Within r²SCAN, B1 K2 O5 V1 in Pm, #6 is found to have a density of 3.02 g/cm^3, an energy above the convex hull of competing phases of 141 meV/atom and a cohesive energy per atom of 5.36 eV atom⁻¹.
Within r²SCAN, MgAgAs-type LuNiSb is found to have a density of 9.79 g/cm^3, an energy above the convex hull of competing phases of -149 meV/atom and a cohesive energy per atom of 4.80 eV atom⁻¹.
Within r²SCAN, Al1 B3 Mo1 in Cmcm, #63 is found to have a density of 5.68 g/cm^3, an energy above the convex hull of competing phases of 114 meV/atom, a cohesive energy per atom of 5.75 eV atom⁻¹ and a density of states at the Fermi level of 0.18 per eV per atom.
B2 Li3 O6 Sc1 in C2, #5 was studied in r²SCAN, where its density equals 2.70 g/cm^3 and its cohesive energy per atom equals 5.94 eV atom⁻¹.
Within r²SCAN, Li3Sr2Cu2N3 in Cmmm is found to have a density of 4.08 g/cm^3, an energy above the convex hull of competing phases of 31 meV/atom and a cohesive energy per atom of 3.54 eV atom⁻¹.
P2 Te2 Zr3 in R3̄m, #166 was studied in r2SCAN+rVV10, where its density equals 5.99 g/cm^3, its energy above the convex hull of competing phases equals 16 meV/atom, its cohesive energy per atom equals 5.65 eV atom⁻¹ and its density of states at the Fermi level equals 0.36 per eV per atom.
In the lab, S2 Si1 (orthorhombic, Ibam) shows a density of 2.04 g/cm³. Within r2SCAN+D3, S2 Si1 in I4/mcm, #140 is found to have a density of 1.95 g/cm^3.
Within r2SCAN+rVV10, Bi2ZrB2O8 in R-3m is found to have a density of 7.97 g/cm^3, an energy above the convex hull of competing phases of 195 meV/atom and a cohesive energy per atom of 5.83 eV atom⁻¹.
S2 Sb2 Se1 in R3m, #160 was studied in r2SCAN+rVV10, where its density equals 5.09 g/cm^3, its energy above the convex hull of competing phases equals 50 meV/atom and its cohesive energy per atom equals 3.15 eV atom⁻¹.
Within r2SCAN+rVV10, As4 Cd3 Rb2 Sn1 in Cm, #8 is found to have a density of 5.34 g/cm^3, an energy above the convex hull of competing phases of -7 meV/atom, a cohesive energy per atom of 2.55 eV atom⁻¹ and a density of states at the Fermi level of 0.08 per eV per atom.
Au1 Br1 Se1 in P2₁/c, #14 was studied in rev-vdW-DF2, where its density equals 6.99 g/cm^3 and its energy above the convex hull of competing phases equals 27 meV/atom.
F6 Hf1 Mg1 in R3̄, #148 was studied in r²SCAN, where its density equals 4.37 g/cm^3, its energy above the convex hull of competing phases equals -10 meV/atom and its cohesive energy per atom equals 5.66 eV atom⁻¹.
Within r²SCAN, Al2 C2 Y1 in P3̄m1, #164 is found to have a density of 4.06 g/cm^3, an energy above the convex hull of competing phases of 318 meV/atom and a cohesive energy per atom of 5.45 eV atom⁻¹.
AgPF6 in R-3 was studied in r2SCAN+rVV10, where its density equals 4.30 g/cm^3 and its cohesive energy per atom equals 3.98 eV atom⁻¹.
MgNb2S4 in Pm was studied in r²SCAN, where its density equals 4.44 g/cm^3, its energy above the convex hull of competing phases equals 7 meV/atom and its cohesive energy per atom equals 5.21 eV atom⁻¹.
Within r²SCAN, Cs2 F4 Hg1 in I4/mmm, #139 is found to have a density of 5.75 g/cm^3, an energy above the convex hull of competing phases of -8 meV/atom and a cohesive energy per atom of 3.17 eV atom⁻¹.
Within r²SCAN, Li2 S3 Zr1 in C2/c, #15 is found to have a density of 3.12 g/cm^3, an energy above the convex hull of competing phases of 18 meV/atom and a cohesive energy per atom of 4.66 eV atom⁻¹.
Within r2SCAN+rVV10, Al1 In3 Se6 in P1, #1 is found to have a density of 5.08 g/cm^3, an energy above the convex hull of competing phases of 5 meV/atom and a cohesive energy per atom of 3.54 eV atom⁻¹.
K2Li2Be3F10 in P21212 was studied in r2SCAN+rVV10, where its density equals 2.02 g/cm^3, its energy above the convex hull of competing phases equals 49 meV/atom and its cohesive energy per atom equals 4.85 eV atom⁻¹.
In2 Pd3 S2 in R3̄m, #166 was studied in r²SCAN, where its density equals 7.67 g/cm^3, its energy above the convex hull of competing phases equals 66 meV/atom, its cohesive energy per atom equals 3.83 eV atom⁻¹ and its density of states at the Fermi level equals 0.37 per eV per atom.
Experiment gives B2O3 (P3121) a density of 2.56 g/cm³ (B2O3-I (hexagonal)) and a cohesive energy of 6.4718 eV per atom (hexagonal, 0 K). B₂O₃-I was studied in r²SCAN, where its density equals 2.53 g/cm^3, its energy above the convex hull of competing phases equals -1885 meV/atom and its cohesive energy per atom equals 6.69 eV atom⁻¹.
Sb1 Sc1 Te1 in P4/nmm, #129 was studied in r²SCAN, where its density equals 6.36 g/cm^3, its cohesive energy per atom equals 3.92 eV atom⁻¹ and its density of states at the Fermi level equals 0.185 per eV per atom.
Within r²SCAN, Ga1 Ge1 Li1 Pd1 in Pbam, #55 is found to have a density of 6.71 g/cm^3, an energy above the convex hull of competing phases of 72 meV/atom, a cohesive energy per atom of 3.52 eV atom⁻¹ and a density of states at the Fermi level of 0.28 per eV per atom.
CsGaSCl2 in Immm was studied in r²SCAN, where its density equals 3.00 g/cm^3 and its cohesive energy per atom equals 3.39 eV atom⁻¹.